{"formula": "tin monoarsenide (SnAs)", "sg": "P63/mmc, No. 194", "case": "(10-10) slab, 13.7 Å thick", "xc": "DFT (r2SCAN)", "work function [eV]": 4.92}
{"formula": "Sc3RuAg2", "sg": "P4/mmm", "case": "(110) surface, 6.9 Å film", "xc": "DFT (r2SCAN)", "surface energy [J/m²]": 1.46}
{"formula": "Mo4NiCuAl10", "sg": "Pmmm, No. 47", "xc": "DFT (PBEsol)", "density of states within about 0.4 eV of the Fermi level [states/eV per atom]": 0.466}
{"formula": "Sn3Ge4Se2Te5", "sg": "Cm, No. 8", "case": "neutral germanium vacancy (site 1 of 4), 42-atom supercell, referenced to the pure elements", "xc": "PET-OMAD-S (machine-learned potential)", "formation energy [eV]": 0.11}
{"formula": "FeCuO3(0001) surface", "sg": "R-3, No. 148", "case": "9.1 Å thick", "xc": "DFT (r2SCAN)", "remark": "not the ground state", "largest spin moment on one atom [μB]": 1.986}
{"formula": "MoCoSi", "sg": "Pnma, No. 62", "xc": "PET-OMat-S (machine-learned potential)", "shear modulus (Hill average) [GPa]": 114.4, "Young's modulus (Hill average) [GPa]": 294.6, "highest zone-centre vibration of the computed cell [cm⁻¹]": 427.9, "Poisson's ratio (Hill average)": 0.288, "longitudinal speed of sound in a polycrystal [km/s]": 6.917, "transverse speed of sound in a polycrystal [km/s]": 3.773}
{"formula": "Ba5Ga2Sb", "sg": "Fmmm, No. 69", "case": "neutral antimony vacancy, 32-atom supercell", "xc": "DFT (PBEsol)", "density of states within about 0.4 eV of the Fermi level [states/eV per atom]": 1.020}
{"formula": "Ge2Si", "sg": "P21", "case": "(001) surface, 11.7 Å film, hydrogen-capped", "xc": "DFT (PBEsol)", "surface energy relative to the bulk and H2 molecules [J/m²]": 0.434}
{"formula": "HfTa2N(100) surface", "sg": "P4/nmm, No. 129", "case": "9.8 Å thick", "xc": "DFT (r2SCAN)", "density of states within about 0.2 eV of the Fermi level [states/eV per atom]": 0.714}
{"formula": "YCuZn", "sg": "P31m, No. 157", "case": "zinc-site cadmium, 1/9 substitution", "xc": "vdW-DF", "density of states within about 0.4 eV of the Fermi level [states/eV per atom]": 0.715}
{"formula": "ilmenite-type zinc metasilicate(11-20) surface", "case": "4.8 Å thick", "xc": "r²SCAN+D3(BJ)-ATM", "remark": "doubtful: it includes the strain energy of another functional's geometry", "surface energy [J/m²]": 1.46}
{"formula": "V2Mo2S4Te3Se", "sg": "Pm, No. 6", "xc": "PBEsol+DMFT", "largest lasting moment of a d shell in the paramagnet [μB]": 0.653, "largest instantaneous moment of a d shell [μB]": 1.904, "mass enhancement of the quasiparticles": 1.599}
{"formula": "PtCu(110) surface", "sg": "Pmc21, No. 26", "case": "7.9 Å thick", "xc": "DFT (PBEsol)", "density of states within about 0.2 eV of the Fermi level [states/eV per atom]": 0.872}
{"formula": "Pt2Pd5(001) surface", "sg": "C2/m, No. 12", "case": "12.2 Å thick", "xc": "r²SCAN+SOC", "remark": "doubtful: it includes the strain energy of another functional's geometry", "surface energy [J/m²]": 1.85}
{"formula": "distrontium stannate (Sr2SnO4)", "sg": "Cmce, No. 64", "case": "(110) slab, 10.4 Å thick", "xc": "DFT (r2SCAN)", "electron affinity [eV]": 2.56}
{"formula": "Ti2WRu(110) surface", "sg": "P4/mmm, No. 123", "case": "8.7 Å thick", "xc": "hybrid DFT (HSE06)", "calculated band gap [eV]": 0.00}